First-principles data

Task: estimate the r2SCAN+rVV10 result for ordered CdTe0.25Se0.75 in #25.
Answer: mean on site force constant (Cd) 85 N/m, mean on site force constant (Te) 114 N/m and mean on site force constant (Se) 114 N/m

Q: What does r²SCAN give for epsilon-Ag2O11V4 in #12?
A: The mean on site force constant (Ag) is 55 N/m, the mean on site force constant (V) is 553 N/m and the mean on site force constant (O) is 235 N/m.

Q: What does r²SCAN give for ordered In1.5Ga0.5O3 in #206?
A: The mean on site force constant (In) is 280 N/m, the mean on site force constant (Ga) is 207 N/m and the mean on site force constant (O) is 196 N/m.

Q: What does r²SCAN give for BiSc2IrO8 in Cmmm?
A: The mean on site force constant (Bi) is 392 N/m, the mean on site force constant (Sc) is 213 N/m, the mean on site force constant (Ir) is 714 N/m and the mean on site force constant (O) is 205 N/m.